Computed values

## amorphous In-Ga-Zn oxide (In:Ga:Zn = 1:1:2), O atom (bonded to 1 In, 1 Ga and 1 Zn; 3.45 Å from the defect) at interstitial H (charge +1; as a hydroxyl; nearest metals Ga at 2.4 Å, Zn at 2.5 Å, Zn at 2.6 Å, Zn at 2.8 Å and Ga at 2.9 Å)
HSE06 on r2SCAN geometries results
remark: such values missed their lab check; a learned potential made the glass
NQCC C_Q for ¹⁷O: 4.72 MHz